- Ca2Ir3As4 (space group P4mm), uniaxially strained by +0.75% along [001]: DFT-LDA calculated bandgap 0.00 eV
- CdAl2O4 (space group Imma), (001)-plane biaxial strain: +4.5%: HSE06 hybrid DFT calculated lowest direct band-gap energy E_dir 3.401 eV, reciprocal of the direction-averaged inverse hole effective mass 1.046 m_e, E_strained − E_unstrained 31.89 meV per atom, average in-plane stress (tensile positive) 9.987 GPa